First-principles data

| formula | space group | case | method | zero-phonon line for hole capture in charge state -1 [eV] | reorganization energy for hole capture by the q = -1 defect [eV] | ⟨ħω⟩ (h⁺ capture, initial q = -1) [meV] | Huang–Rhys factor (lower bound) for hole capture in the -1 charge state | classical activation barrier to radiationless hole capture at a centre of charge -1 [eV] |
|---|---|---|---|---|---|---|---|---|
| ThOSe | #129 | H interstitial | r2SCAN with HSE06 band edges | 0.95 | 0.59 | 47 | 12.5 | 0.05 |